At the MGGAC level, an Al-for-Co substitution (Al_Co) in Fe6Co2PdNi3 (P2/m, No. 10) (1-in-4 replacement) shows a density of states within about 0.4 eV of the Fermi level of 0.684 states/eV per atom, a spin polarisation near the Fermi level of -58.95 %, a net spin moment of the cell of 43.22 μB and a largest spin moment on one atom of 2.953 μB.

According to DFT-LDA, a sheet of ZrSe2Br2 (P-1) (2 layers) has an ionization potential of 6.0 eV.

At the HISS+SOC level, Ca5Ag (P4/mmm, No. 123) shows a computed band gap of 0.0 eV.

At the SG4 level, MgLa2 (P4/mmm, No. 123) shows a density of states within about 0.2 eV of the Fermi level of 1.278 states/eV per atom.

At the B3LYP level, a P-for-O substitution (P_O) (next to 1 Te) in Bi6TeO12 (R-3, No. 148) (1-in-24 replacement) shows a computed widest gap near the Fermi level of 1.846 eV, a computed gap between filled and empty levels of 1.846 eV, a net spin moment of the cell of 1 μB and a largest spin moment on one atom of 0.496 μB.

At the TM level, a substitutional Cu impurity at the B site (6-fold site) in MgB₄ (Pnma) (1 out of 32) shows a substitution energy of 3.0 eV.

According to r²SCAN-L, Zr5TaC2N4 (P-6m2, No. 187) has a density of states within about 0.4 eV of the Fermi level of 0.257 states/eV per atom.

According to WC, a Cd-for-Ni substitution (Cd_Ni) (site 1 of 2) in alpha-nickel molybdate (1-in-4 replacement) has a net spin moment of the cell of 6 μB and a largest spin moment on one atom of 1.565 μB.

According to DFT-LDA, a Si-for-As substitution (Si_As) (next to 1 Al and 3 Ga) in Ga3AlN2As2 (P3m1, No. 156) (1-in-8 replacement) has a density of states within about 0.4 eV of the Fermi level of 0.150 states/eV per atom.

According to DFT (PBEsol), an As-for-S substitution (As_S) in BaIn2S2Se2 (Cccm, No. 66) (1-in-8 replacement) has a net spin moment of the cell of 1 μB and a largest spin moment on one atom of 0.429 μB.

At the PET-OMat-S+D3(BJ) (machine-learned potential) level, a (10-10)-oriented wurtzite cadmium selenide surface (P63mc, No. 186) (3.7-Å-thick slab) shows a surface energy of 0.4 J/m².

At the hybrid DFT (HSE06) level, TaAu (P4/mmm) (remark: doubtful: it includes the strain energy of another functional's geometry) shows a formation energy of 0.0 eV per atom.